Calculations on an O atom (bonded to 1 In and 2 Ga; to 2 In and 2 Ga without the defect; 3.10 Å from the defect) at an O vacancy (charge 0; the missing O was bonded to 2 In and 1 Ga; nearest metals In at 1.7 Å, In at 1.8 Å, Ga at 2.4 Å, Ga at 3.5 Å and In at 3.7 Å) in amorphous InGaZnO4 (cooled at 270 K/ps) with HSE06 on r2SCAN geometries (remark: such values missed their lab check; a learned potential made the glass; includes a lasting rearrangement of the glass) yield an oxygen-17 quadrupolar coupling C_Q of 3.14 MHz.

With HSE06 on r2SCAN geometries, we obtain for an O atom (bonded to 1 In and 2 Ga; 3.19 Å from the defect) at an O vacancy (charge +2; the missing O was bonded to 1 In and 2 Ga; nearest metals Ga at 2.1 Å, In at 2.1 Å, Ga at 2.2 Å, Ga at 2.6 Å and Ga at 3.4 Å) in amorphous indium-gallium oxide (1:2 In:Ga) (remark: such values missed their lab check; a learned potential made the glass; includes a lasting rearrangement of the glass) an oxygen-17 quadrupolar coupling C_Q of 4.66 MHz.